When an O atom (in a molecule with no bond to the surface; bonded to P; accepting 2 H bonds from O) of intact adsorbed BuPO3H2 on hydroxylated α-Al₂O₃(0001) (15.3 bridging OH/nm²) (coverage 0.73 per nm²) is calculated with HSE06 ΔSCF on r²SCAN+rVV10 geometries (remark: not checked against measurements), the core-level O 1s binding-energy shift (relative to O bonded to P in gaseous BuPO3H2) is -1.53 eV.
When heavily doped InGaZnO₄ (R3m) in which 1.4×10²¹ cerium atoms per cm³ replace 11.1% of the zinc atoms (crystal with Ga and Zn in separate layers, periodic array of neutral dopants, at the undoped r2SCAN lattice, no spin-orbit coupling) is calculated with HSE06 on r²SCAN geometries (remark: not checked against measurements; one dopant per cell can't show mixed charge states), the number of free electrons per dopant atom is 1.
When a lone NO molecule on free-standing monolayer h-BN with a 10-atom double-hexagon pore, one H bonded to each of its 8 edge atoms (the relaxed defect's two sides differ, and one is called the upper) is calculated with transition-state theory on HSE06-D3(BJ) on r²SCAN+rVV10 geometries (remark: not checked against measurements; rough, by a factor of ten or more; no tunnelling), the log10 of the number of permeation-barrier crossings per pore per second from feed gas at 1 bar and 25 °C is 2.0 and the log10 of the number of permeation-barrier crossings per pore per second from feed gas at 1 bar and 400 °C is 4.4.
When CH₃NH₂* on Pt(111) is calculated with optB88-vdW//rev-vdW-DF2 (remark: the same calculation in rev-vdW-DF2 missed its lab check on binding energies), the harmonic-oscillator adsorption free energy at 10 Pa, 200 °C is -0.16 eV, the harmonic-oscillator adsorption free energy at 10 Pa, 300 °C is 0.09 eV and the harmonic-oscillator adsorption free energy at 10 Pa, 400 °C is 0.34 eV.
We ran LAK on r²SCAN geometries on an O atom (bonded to 1 In and 2 Ga; 2.83 Å from the defect) at an O vacancy holding one H (charge +1; as H on metal; the missing O was bonded to 1 In and 3 Ga; nearest metals Ga at 1.9 Å, Ga at 2.1 Å, Ga at 2.5 Å, In at 2.5 Å and Ga at 3.2 Å) in amorphous multicomponent oxide with In, Ga and Zn cations in a mole ratio of 1:4:1 (remark: such values missed their lab check; a learned potential made the glass) and found that its ¹⁷O quadrupole coupling C_Q (eQV_zz/h) is 5.23 MHz.
We ran HSE06-D3(BJ)//r²SCAN+rVV10 on the ligand transfer O* + BBr3 → O-BBr2* + Br*, which hands Br to a top Si atom (originally bonded to 4 O) on amorphous SiO₂ containing 1.4 free OH per nm² (1.45 nm² cell) (remark: not checked against measurements; one patch of a glass that a learned potential made; the site is in a strained three-membered ring; the surface is metastable, as it has a lower form) and found that its adsorption energy E_ads prior to reaction, with negative values for exothermic adsorption is -0.69 eV and its reaction energy with the separated reactants as the zero of energy is -2.09 eV.
When the Cu_Ru-O_i pair in Ru in No. 194 (96-site supercell) is calculated with RPBE on rescaled r²SCAN geometries (remark: not checked against measurements; the interaction reaches far, so further shells and periodic images may matter), the binding energy Eb in the most energetically favorable arrangement identified (positive values indicate attraction) is 0.445 eV.
We ran PBEsol on substitutional Cr on the Ag site at the 1/2⟨110⟩ edge dislocation in Ag in No. 225 (Burgers vector 1/2⟨110⟩, line along ⟨112⟩, glide plane (111), one defect per 9.9 Å of line) and found that its shortest interatomic distance to Cr in the bulk crystal is 2.85 angstrom, its Lowdin charge of Cr, bulk is 0.24 e and its Hirshfeld moment on the Cr atom in the bulk crystal is 3.73 μ_B.
When Ir on Mg's site in MgZn3Se4 in P-43m (an ordered alloy) is calculated with DD-RSH-CAM, the emission FWHM at 300 K for electron capture in charge state +1 is 0.37 eV.
When a C atom (bonded to H and 2 C, and to O of the surface) of intact adsorbed CpH on O-covered Ir(111) (0.25 ML, fcc sites, 2×2) (coverage 0.98 per nm²) is calculated with PBEsol ΔSCF on r²SCAN+rVV10 geometries (remark: not checked against measurements; a bond of the surface opens), the core-level C 1s binding-energy shift (relative to C bonded to H and 2 C in gaseous CpH, 1.35 and 1.50 Å from its heavy neighbours, after adding the adsorbate-free surface's work function) is 1.01 eV.
We ran ωB97M-V/SMD//B3LYP-D4 with no outer waters on aqueous [Cd(SO4)2(H2O)4]²⁻ (octahedral, singlet, ligand bound by 2 sulfuryl O; ligand, in any protonation state: sulfate) and found that its q_IAO(Cd) is 1.57 e, its average charge of one SO₄ ligand from intrinsic atomic orbital analysis is -1.73 e, its mean IAO fragment charge per aquo ligand is -0.03 e and its net atomic charge of the most positive H from IAO population analysis is 0.419 e.
We ran HSE06 on r²SCAN geometries on an In atom (bonded to 6 O; 3.83 Å from the defect) at an O vacancy (charge 0; the missing O was bonded to 2 In and 2 Zn; nearest metals In at 1.6 Å, Zn at 1.9 Å, In at 2.2 Å, Zn at 2.7 Å and In at 3.8 Å) in non-crystalline In-Zn oxide of metal composition In:Zn = 5:1 (remark: such values missed their lab check, which had only other elements; a learned potential made the glass; it may ionize in a larger cell) and found that its ¹¹⁵In quadrupolar coupling constant C_Q is -190 MHz.
We ran r²SCAN+rVV10 on the reaction Co* + CH3CN(g) → Co(CH3CN)* at the added Co atom (originally bonded to 4 Cl) on CoCl2(10-14) with one added CoCl2 unit (1.49 nm² cell) (remark: not checked against measurements) and found that its reaction energy of the ligand's uptake is -1.68 eV.
We ran r2SCAN on vacancy-assisted Cu migration in PtAl₂ in No. 225 (on Al's site, paired with a vacancy of Al) (remark: not checked against measurements) and found that its vacancy–solute binding energy, positive for attraction is -0.01 eV.
When the reaction RhCp(CO)2* → Rh(CO)2* + (Cp)* on Rh(111) precovered with 5.7 CO per nm² (1.57 nm² cell) is calculated with RPBE//rev-vdW-DF2 (remark: DFT didn't follow the whole path), the energy barrier for the surface reaction from the adsorbed initial state is 0.93 eV and the apparent activation energy relative to the gas-phase reactant is -0.18 eV.
We ran r2SCAN on Cl diffusion along the Σ19 (331)[1-10] symmetric tilt grain boundary in fcc Cu (remark: this method missed its lab check) and found that its energy penalty for substitutional occupancy by Cl relative to its most stable state there is 0.00 eV, its energy of the Cl_Cu–V_Cu pair relative to the most stable Cl state there is 0.16 eV and its excess energy of interstitial or interstitialcy Cl over the most favorable Cl state there is 0.68 eV.